HSE06 on r²SCAN geometries run on amorphous In-Zn oxide (In:Zn = 5:1), In atom (neighbours O at 2.15, 2.15, 2.18, 2.18 and 2.39 Å; H at 1.96 Å; nearest metal Zn at 2.87 Å; 1.96 Å from the defect) at an O vacancy holding one H (charge 0; as H on metal; the missing O was bonded to 4 In; nearest metals In at 1.8 Å, In at 2.4 Å, In at 2.7 Å, In at 2.7 Å and Zn at 3.4 Å) (remark: not checked against measurements; a learned potential made the glass; it may ionize in a larger cell; this method's Ga and In couplings were 30 to 70% too small in two measured radicals; the isotropic part lacks core polarization; this form is never the stable one in HSE06) finished: isotropic ¹¹⁵In hyperfine coupling = 58.4 MHz, principal ¹¹⁵In hyperfine value (smallest in size) = 51.9 MHz, principal ¹¹⁵In hyperfine value (middle in size) = 52.8 MHz, principal ¹¹⁵In hyperfine value (largest in size) = 70.6 MHz
HSE06 on r²SCAN geometries run on a-InGaZnO (In:Ga:Zn = 4:2:3), In atom (neighbours O at 2.02, 2.15, 2.15, 2.23 and 2.37 Å; nearest metal Zn at 2.96 Å; 2.27 Å from the defect) at an O vacancy with one H 3.5 Å away (charge 0; as H on metal; the missing O was bonded to 1 In, 1 Ga and 2 Zn; the metals nearest to the vacant site are In at 1.7 Å, In at 2.2 Å, In at 2.3 Å, Zn at 2.9 Å and Ga at 3.4 Å) (remark: not checked against measurements; a learned potential made the glass; this method's Ga and In couplings were 30 to 70% too small in two measured radicals; the isotropic part lacks core polarization; this form is never the stable one in HSE06) finished: isotropic ¹¹⁵In hyperfine coupling = 587 MHz, principal ¹¹⁵In hyperfine value (smallest in size) = 549 MHz, principal ¹¹⁵In hyperfine value (middle in size) = 550 MHz, principal ¹¹⁵In hyperfine value (largest in size) = 664 MHz
DFT-r2SCAN run on a-InGaZnO (In:Ga:Zn = 4:1:1), In atom (neighbours O at 2.03, 2.19, 2.24, 2.31 and 2.39 Å; nearest metal Ga at 3.26 Å; 1.79 Å from the defect) at an O vacancy with one H 4.0 Å away (charge 0; as H on metal; the missing O was bonded to 3 In and 1 Ga; the metals nearest to the vacant site are In at 1.8 Å, In at 1.9 Å, In at 2.5 Å, In at 3.3 Å and In at 3.4 Å) (remark: not checked against measurements; a learned potential made the glass; it may ionize in a larger cell; this method's Ga and In couplings were 30 to 70% too small in two measured radicals; the isotropic part lacks core polarization; this form is never the stable one in HSE06) finished: isotropic ¹¹⁵In hyperfine coupling = 1588 MHz, principal ¹¹⁵In hyperfine value (smallest in size) = 1541 MHz, principal ¹¹⁵In hyperfine value (middle in size) = 1546 MHz, principal ¹¹⁵In hyperfine value (largest in size) = 1677 MHz
DFT-r2SCAN run on low-density non-crystalline InGaZnO4 (mass density 5.24 g/cm³), In atom (neighbours O at 2.08, 2.11, 2.14, 2.20 and 2.32 Å; nearest metal Zn at 2.76 Å; 3.59 Å from the defect) at an O vacancy with one H 3.9 Å away (charge 0; as H on metal; the missing O was bonded to 1 In, 2 Ga and 1 Zn; the metals nearest to the vacant site are In at 2.0 Å, Zn at 2.3 Å, Zn at 2.4 Å, In at 2.6 Å and Zn at 3.5 Å) (remark: not checked against measurements; a learned potential made the glass; it may ionize in a larger cell; this method's Ga and In couplings were 30 to 70% too small in two measured radicals; the isotropic part lacks core polarization; this form is never the stable one in HSE06) finished: isotropic ¹¹⁵In hyperfine coupling = 315 MHz, principal ¹¹⁵In hyperfine value (smallest in size) = 314 MHz, principal ¹¹⁵In hyperfine value (middle in size) = 314 MHz, principal ¹¹⁵In hyperfine value (largest in size) = 317 MHz